At the vdW-DF3-opt2 level, CaSnS2 (P4/nmm) shows a density of 3.90 g/cm³ and an energy above competing phases of 38 meV/atom.
At the hybrid DFT (HSE06) level, RbMgHF2 (P63/mmc) shows a calculated least direct gap of 6.09 eV.
According to DFT (r2SCAN), ScTi2N3 (P-3m1) has a density of 5.05 g/cm³, an energy above competing phases of 0 meV/atom, a cohesive energy of 6.65 eV/atom and a states at Fermi level of 0.32 per eV per atom.
According to DFT (r2SCAN), ScRh4Ir (C2/m) has a share of sunlight that a flat surface absorbs of 25 %, a plasmonic quality −ε1/ε2 at 633 nm of 0.76, a reflectance at 633 nm of 76 %, a transmittance of daylight through a film 10 nm thick of 14 %, a contrast of the reflectance between polarisations at 633 nm of 4 points and a mean ε2 of the transitions between bands from 800 to 2500 nm of 84.1.